Calculated properties

- Pb2TeBr2 (P-3m1): r2SCAN+rVV10 formation enthalpy -0.79 eV per atom
- Mg(SO3F)2·2H2O (P21/c): r2SCAN+rVV10 formation enthalpy -1.68 eV per atom
- K4CuAuBi2 (C2/m): r2SCAN+rVV10 formation enthalpy -0.39 eV per atom
- TiInB (P63/mmc): DFT (r2SCAN) formation enthalpy -0.59 eV per atom
- Cs2Ag2ZrTe4 (P42/mcm): DFT (PBE) formation enthalpy -0.81 eV per atom
- FeCoP (Pnma): DFT (PBE) formation enthalpy -0.56 eV per atom
- Na2LiDyCl6 (R3): r2SCAN+rVV10 formation enthalpy -2.35 eV per atom
- ZrFeNi4 (F-43m): DFT (r2SCAN) formation enthalpy -0.27 eV per atom
- Na3HfF7 (Cm): hybrid DFT (HSE06) formation enthalpy -3.41 eV per atom
- Li2MnAs (F-43m): DFT (PBE) formation enthalpy -0.27 eV per atom
- K2Ni2Br3Cl3 (P63/mmc): r2SCAN+rVV10 formation enthalpy -1.37 eV per atom
- Li2Y2CdTe5 (P3m1): hybrid DFT (HSE06) formation enthalpy -1.30 eV per atom
- α-NaFeO2-type SrHfN2: DFT (r2SCAN) formation enthalpy -1.60 eV per atom
- Sr2NiF7 (C2/m): r2SCAN+U formation enthalpy -3.29 eV per atom
- VW2CAs (Cmcm): DFT (r2SCAN) formation enthalpy -0.10 eV per atom
- Na2MgPdH6 (Fm-3m): DFT (r2SCAN) formation enthalpy -0.21 eV per atom
- NaCrTiO4 (P1): r2SCAN+U formation enthalpy -2.70 eV per atom
- LiAgMnTe2 (Fdd2): r2SCANh formation enthalpy -0.67 eV per atom
- KNaCo2O4 (I-4): DFT (r2SCAN) formation enthalpy -1.43 eV per atom
- Al(SO4)F (Pnna): hybrid DFT (HSE06) formation enthalpy -2.29 eV per atom
- SnGe8Si (Cm): DFT (r2SCAN) formation enthalpy 0.03 eV per atom
- Ra2SiO4 (C2/m): DFT (r2SCAN) formation enthalpy -3.09 eV per atom
- HSi2O3Cl (R3m): optB86b-vdW formation enthalpy -2.06 eV per atom
- LaVO4 (P6422): DFT (r2SCAN) formation enthalpy -3.22 eV per atom